Calculated properties

Crystal	Symmetry	Case	Functional	Remark	E_vac − E_F [eV]
(010)-oriented NiNbZrP surface	P2_1/m	film 8.9 angstroms in thickness	HSE06	-	3.69
(001)-oriented NiYGeSi surface	Cmcm	film 8.0 angstroms in thickness	rMS-RPBEl	-	3.96
(100)-oriented Al3CoRu2 surface	P4/nmm	film 4.1 angstroms in thickness	PBEsol+SOC	-	4.70
(010)-oriented Zn5RhY6 surface	Cmmm	film 14.8 angstroms in thickness	optPBE-vdW	-	3.66
(11-20)-oriented TiHfN2 surface	R-3m	film 6.2 angstroms in thickness	HSE06	-	2.98
(100)-oriented Co2TaB4 surface	Immm	film 7.6 angstroms in thickness	optB86b-vdW	-	5.35
(100)-oriented Pd2Ta surface	Immm	film 5.7 angstroms in thickness	r2SCAN+SOC	-	4.38
Ti2SnN	-	(11-20) film, about 8 Å thick (on the ordered crystal's own axes), with Si for the outermost Sn	vdW-DF-cx	-	3.26
Pd2AuZn	-	(110) film, about 9 Å thick, with Ag for the outermost Au	HSE06	-	4.54
Ru2O5	C2/m	(100) surface, 7.7 Å film	r2SCAN	-	5.66
(010)-oriented SnPt2SrAs surface	P2_1/m	film 6.7 angstroms in thickness	r2SCAN	-	3.87
(110)-oriented InRu2Ta surface	P4/mmm	film 6.7 angstroms in thickness	r2SCAN	-	4.63
Sc2Pt2Ga	-	(100) film, about 8 Å thick (on the ordered crystal's own axes), with Sn for the outermost Ga	optB88-vdW	-	4.48
(10-10)-oriented 211 MAX phase AlTa2C surface	-	film 10.6 angstroms in thickness	HSEsol+SOC	-	4.29
CuTiZr	-	(110) surface slab, roughly 9 Å in thickness, outermost Cu sites occupied by Au	PBEsol	-	4.09
Mg2Eu	-	(10-10) film, about 11 Å thick, with Sr for the outermost Eu	HSE06	-	2.82
VSnO4	I41md	(110) surface, 6.9 Å film	GAM	-	5.34
Ti4SiC2Sb	P-6m2	(11-20) surface, 4.7 Å film	vdW-DF	-	3.49
Nb6VPt	I4/mmm	(100) surface, 11.4 Å film	vdW-DF3-opt1	-	4.57
(010)-oriented AuPtCa2 surface	Amm2	film 7.8 angstroms in thickness	HSE06	-	3.02
ZrNi2Ga	-	(110) film, about 8 Å thick	LDA	-	4.08
Zr2SeTe3	Pm	sheet, 2 layers	MS1	-	4.92
Al5CuPtCo	-	(110) surface slab, slab thickness of about 8 Å	PBEsol	-	4.71
(10-10)-oriented Al5Ni surface	P-3m1	film 4.9 angstroms in thickness	HSE06	-	4.17
(100)-oriented SnPd2La2 surface	P4/mbm	film 7.8 angstroms in thickness	HSE06	-	2.55
(010)-oriented Au4HfSc surface	C2/m	film 3.5 angstroms in thickness	optB88-vdW	-	4.54
Ir4Co	R-3m	(10-11) surface, 9.3 Å film	r2SCAN	doubtful	5.15
NiCuAl3	-	(11-20) film, about 8 Å thick, with In for the outermost Al	LDA	-	4.22
(100)-oriented Al6GaAg2 surface	C2/m	film 4.2 angstroms in thickness	r2SCAN	-	4.44
Nb6Mo5Mn	Immm	(001) surface, 13.4 Å film	r2SCAN	-	4.57
(010)-oriented In2Co surface	Fddd	film 7.0 angstroms in thickness	PBEsol	-	4.21
TaNiSi	Pnma	(100) surface, 9.2 Å film	HSE06	-	4.89